Computed values

Na2CdGe (space group Cmcm) by r²SCAN → formation enthalpy -0.17 eV/atom
Gd6S11 (space group C2) by GGA-PBE → formation enthalpy -1.79 eV/atom
Dy4Ni2InGe4 (space group C2/m) by GGA-PBE → formation enthalpy -0.79 eV/atom
Na2TcI6 (space group R-3) by r2SCAN+rVV10 → formation enthalpy -0.77 eV/atom
La3MgBi5 (space group P63/mcm) by r2SCAN+rVV10 → formation enthalpy -0.90 eV/atom
KSrRu4As4 (space group P4/mmm) by r²SCAN → formation enthalpy -0.63 eV/atom
CdV2O5Cl2 (space group P21/m) by r2SCAN+rVV10 → formation enthalpy -2.15 eV/atom
KV5Se8 (space group C2/m) by GGA-PBEsol → formation enthalpy -0.83 eV/atom
TcOCl2F (space group Immm) by vdW-DF3-opt2 → formation enthalpy -1.31 eV/atom
MnPt(CN)2 (space group R-3m) by GGA-PBEsol → formation enthalpy 0.26 eV/atom
Fr4TlIBr4 (space group Cmcm) by r2SCAN+rVV10 → formation enthalpy -1.73 eV/atom
CaZnGa (space group P-6m2) by r²SCAN → formation enthalpy -0.47 eV/atom
Ba2AuAs (space group Fm-3m) by GGA-PBE → formation enthalpy -0.98 eV/atom
WMo2Se6 (space group Cmcm) by r2SCAN+D4 → formation enthalpy -0.71 eV/atom
Zr4H (space group Pm-3m) by r²SCAN → formation enthalpy -0.10 eV/atom
Ca3CoFe4O12 (space group I41/acd) by r2SCAN+U → formation enthalpy -2.01 eV/atom
Tl4InAs3 (space group P1), NSP calculation by r2SCAN+rVV10 → formation enthalpy -0.05 eV/atom
Sc4Pt6Al7 (space group Im-3m) by GGA-PBE → formation enthalpy -0.91 eV/atom
FePdP (space group Pnma) by r²SCAN → formation enthalpy -0.37 eV/atom
Fe9Si3O16 (space group C2) by r²SCAN → formation enthalpy -1.94 eV/atom
Fe2CoIr (space group P4/mmm) by r2SCAN+rVV10 → formation enthalpy -0.18 eV/atom
LuFeSi (space group Pnma) by r²SCAN → formation enthalpy -0.55 eV/atom
VMn2B3 (space group Cmcm) by r²SCAN → formation enthalpy -0.57 eV/atom
YMgScO4 (space group Cmc21) by GGA-PBE → formation enthalpy -3.25 eV/atom